First-principles data

| Crystal | Symmetry | Theory | Result |
|---|---|---|---|
| Mn6Co5Pt | Immm | r2SCAN | shortest Mn–Co bond length 2.45 angstrom; shortest Mn–Pt bond length 2.56 angstrom |
| La8NiRuRh2 | P2/m | r2SCAN | average Bader volume per La atom 31.7 Å3; average Bader volume per Ni atom 30.6 Å3; average Bader volume per Ru atom 35.9 Å3; average Bader volume per Rh atom 35.4 Å3 |
| LaMgCuSi$_2$ | I-4m2, no. 119 | r2SCAN | wavelength of the dip in reflectivity 690 nm; reflectance R(λ$_{dip}$) 47 % |
| Ba2PdZn5 | Cmcm | r2SCAN | smallest zinc–zinc separation d$_{min}$ 2.55 angstrom; shortest Pd–Zn bond length 2.62 angstrom; shortest Ba–Pd bond length 3.26 angstrom; shortest Ba–Zn bond length 3.29 angstrom |